Simulation summary

## iron-doped tetragonal Hf0.5Zr0.5O2 (space group P42/nmc) with Fe on 6.25% of its cation sites and compensating vacancies on 1.56% of its O sites, no applied stress, one SQS realization with cell contents Hf15Zr15Fe2O63
HSE06 on r2SCAN+rVV10 geometries results
remark: the same calculation in r2SCAN+rVV10 missed its lab check
energy relative to the polar Pca21 phase: 28.8 meV per formula unit

## tetragonal (P42/nmc) Hf0.5Zr0.5O2 with Y on 6.25% of the cation sites, compensating vacancies on 1.56% of the O sites and uncompensated vacancies on 1.56% of the O sites, stress-free, one quasi-random Hf15Zr15Y2O62 cell
r2SCAN+rVV10 results
remark: this method missed its lab check
energy relative to the polar Pca21 phase: 11.9 meV per formula unit

## 12.5 cat.% La + 6.25 cat.% Ce co-doped tetragonal ZrO2 (P42/nmc) with compensating O vacancies on 3.12% of O sites, no applied stress, one SQS realization with cell contents Zr26La4Ce2O62
DFT (PBEsol) results
remark: the same calculation in r2SCAN+rVV10 missed its lab check; the polar phase is strongly distorted; the tetragonal cell is distorted, and is tetragonal only on average
energy relative to the polar Pca21 phase: -21.7 meV per formula unit

## Pbcn-phase HfO2 supercell with 3.12 Y and 3.12 Sc substituents per 100 cation sites and 1.56 charge-compensating vacancies per 100 O sites, no applied stress, one SQS realization with cell contents Hf30YScO63
DFT (PBEsol) results
remark: not checked against measurements
energy relative to the polar Pca21 phase: 79.2 meV per formula unit

## tetragonal polymorph of HfO2 (P42/nmc) with 12.5% of its cation sites taken by Sc and 12.5% by Nb, no applied stress, one SQS realization with cell contents Hf24Sc4Nb4O64
HSE06 on r2SCAN+rVV10 geometries results
remark: the same calculation in r2SCAN+rVV10 missed its lab check
energy relative to the polar Pca21 phase: 49.1 meV per formula unit

## Bi:HfO2 in the antipolar Pbca phase, 12.5 cation% Bi, with compensating V_O on 3.12% of O sites, no applied stress, one SQS realization with cell contents Hf28Bi4O62
DFT-LDA results
remark: not checked against measurements
energy relative to the polar Pca21 phase: -3.0 meV per formula unit

## (Nb, N)-codoped Pbcn Hf0.5Zr0.5O2 with 6.25% of the cations replaced by Nb and 3.12% of the anions by N, no applied stress, one SQS realization with cell contents Hf15Zr15Nb2O62N2
r2SCAN meta-GGA results
remark: not checked against measurements
energy relative to the polar Pca21 phase: 33.8 meV per formula unit

## 3.12 cat.% Y + 3.12 cat.% Gd co-doped tetragonal HfO2 (P42/nmc) with compensating O vacancies on 1.56% of O sites, no applied stress, one SQS realization with cell contents Hf30YGdO63
DFT (PBEsol) results
remark: the same calculation in r2SCAN+rVV10 missed its lab check
energy relative to the polar Pca21 phase: 37.7 meV per formula unit

## non-polar orthorhombic (Pbcn) Hf0.5Zr0.5O2 with Mg on 3.12% of the cation sites and compensating vacancies on 1.56% of the O sites, stress-free, one quasi-random Zr16Hf15MgO63 cell
r2SCAN meta-GGA results
remark: not checked against measurements
energy relative to the polar Pca21 phase: 62.0 meV per formula unit

## Cd-substituted m-phase HfO2 (P21/c) with a Cd cation fraction of 9.38% and a compensating O-vacancy fraction of 4.69%, no applied stress, one SQS realization with cell contents Hf29Cd3O61
r2SCAN meta-GGA results
remark: not checked against measurements
energy relative to the polar Pca21 phase: -35.2 meV per formula unit

## 12.5 cat.% Al + 6.25 cat.% Ge co-doped tetragonal ZrO2 (P42/nmc) with compensating O vacancies on 3.12% of O sites, no applied stress, one SQS realization with cell contents Zr26Al4Ge2O62
r2SCAN meta-GGA results
remark: the same calculation in r2SCAN+rVV10 missed its lab check; the polar phase is strongly distorted; the tetragonal cell is distorted, and is tetragonal only on average
energy relative to the polar Pca21 phase: -106.3 meV per formula unit

## antipolar orthorhombic (Pbca) HfO2 with Y on 6.25% of the cation sites, Si on 3.12% of the cation sites and compensating vacancies on 1.56% of the O sites, stress-free, one quasi-random Hf29Y2SiO63 cell
r2SCAN+rVV10 results
remark: not checked against measurements
energy relative to the polar Pca21 phase: -10.4 meV per formula unit

## tetragonal ZrO2 in P42/nmc with Ce on 12.5% of cation sites, dopants filling adjacent cation planes in sequence, normal to b of the polar phase, Zr28Ce4O64 periodic cell, no epitaxial constraint, relaxed lattice
HSE06 on r2SCAN+rVV10 geometries results
remark: the same calculation in r2SCAN+rVV10 missed its lab check
energy relative to the polar Pca21 phase: 13.0 meV per formula unit

## non-polar orthorhombic (Pbcn) HfO2 with Al on 6.25% of the cation sites and compensating vacancies on 1.56% of the O sites, with the dopants filling adjacent cation planes in turn, normal to the polar phase's b axis, Hf30Al2O63 periodic cell, no epitaxial constraint, relaxed lattice
DFT (PBEsol) results
remark: not checked against measurements
energy relative to the polar Pca21 phase: 44.8 meV per formula unit

## aluminum and niobium co-doped o-HfO2 (Pbcn), dopant contents 3.12% Al and 3.12% Nb of cation sites, no applied stress, one SQS realization with cell contents Hf30AlNbO64
DFT-LDA results
remark: not checked against measurements
energy relative to the polar Pca21 phase: 97.7 meV per formula unit

## antipolar orthorhombic (Pbca) ZrO2 with Sr on 9.38% of the cation sites and compensating vacancies on 4.69% of the O sites, stress-free, one quasi-random Zr29Sr3O61 cell
r2SCAN+rVV10 results
remark: not checked against measurements
energy relative to the polar Pca21 phase: -23.3 meV per formula unit